Simulation summary

Within HSE06-D3(BJ)//r2SCAN+rVV10, the etch step (*O)3SiF + HF(g) + NH3(g) → (*O)2SiF2 + *OH + NH3(g) (HF breaking the Si-O back bond, with NH3 as the proton's relay) on α-cristobalite SiO2(101) with 4.9 F per nm² (1.63 nm² cell) (remark: r2SCAN+rVV10 missed its lab check on barriers; a higher saddle may lie on the way; the saddle covers only a later part of the step) is found to have a reaction barrier measured from the adsorbed initial state of 0.82 eV, a relative TS energy (separated reactants = 0) of -0.19 eV and an overall activation energy (maximum energy rise from any state to any later state, desorption included) of 0.82 eV.